Calculated properties

With HSE06, we obtain for FeCo4Ni8 (C2/m) (at 8 GPa) a DOS within ~0.4 eV of EF of 0.335 states/eV per atom, a spin polarization around the Fermi energy of -39.92 % and a largest local magnetic moment (spin contribution) of 3.269 μ_B.

Calculations on Mo3WO12 (Cm) (+3% biaxial strain in the (001) plane, other dimensions held) with rev-vdW-DF2 (remark: doubtful) yield a me* of 1.22 m_e.

With SCAN+rVV10, we obtain for WNi2 (C2/m) a DOS within ~0.2 eV of EF of 0.806 states/eV per atom.

With PBEsol, we obtain for WRu4Co3 (Cmm2) (at 1.5 GPa) a lattice parameter a of 5.261 Å, a b lattice parameter of 8.254 Å, a lattice constant c of 4.571 Å, a ρ of 12.80 g cm⁻³, a mean nearest-neighbor separation of 2.533 Å and a mean W-site bond distance (CN = 12) of 2.614 Å.

With PET-OMAD-S (machine-learned potential), we obtain for Ta2V3W (R-3m) (+2% biaxial strain in the (11-20) plane, other dimensions held) a strain energy of 16.47 meV atom⁻¹ and an avg. in-plane stress (+ = tension) of 8.342 GPa.

With rVV10, we obtain for C6H21AlN3P (Cc) a mean Al-site bond distance (CN = 3) of 1.610 Å.

With LDA, we obtain for Y2CoWO6 (R-3) (no spin) (remark: doubtful: it includes the strain energy of another functional's geometry) an energy difference ΔE relative to the calculation started from ferromagnetic (FM) order of 182.1 meV per Co atom.

With LDA, we obtain for C2H6Br5SeTa (Cmc2_1) (remark: doubtful) a me* of 2.98 m_e.

With r2SCAN, we obtain for TiPtNiGa (F-43m) a volume per atom of 14.0 Å^3/atom.

With HSE06, we obtain for Ga2Se3S2 (Cm) a bulk elastic modulus of 15 GPa.

With PBEsol, we obtain for La3Si2 (P4/mbm) a volume per atom of 26.8 Å^3/atom.

Calculations on Fe8Si (I4/mmm) (spins ferromagnetic) with r2SCAN (remark: doubtful: it relaxed to a cell whose proportions differ from the given one's by over 8%) yield a net magnetic moment μ of 2.30 μB/atom.